* wurtzite aluminum nitride (P6$_3$mc), As$_{\mathrm{N}}$: r²SCAN with HSE06 band edges number of unpaired electrons in the +2 charge state 2, number of unpaired electrons in the +1 charge state 1, number of unpaired electrons in the 0 charge state 0.00
* MgSi$_x$Ge$_{1-x}$N$_2$ (x = 0.25) (Pna2$_1$), random solid solution: HSE06 hybrid DFT calculated band gap with SOC 4.54 eV, calculated E$_g$ bowing factor 0.33 eV
* BO$_2$SeY (Cmc2$_1$), v$_{\mathrm{Se}}$: HSE06 hybrid DFT (remark: further charges may be stable) (+2/+1) thermodynamic transition level above the valence band edge 1.70 eV, (+2/+1) thermodynamic transition level below the conduction band edge 1.58 eV, (+1/0) thermodynamic transition level above the valence band edge 2.54 eV, (+1/0) thermodynamic transition level below the conduction band edge 0.74 eV
* NaCl-type manganese mononitride, v$_{\mathrm{Mn}}^{0}$, Mn-rich: r2SCAN meta-GGA defect formation enthalpy ΔH$_f$ 1.95 eV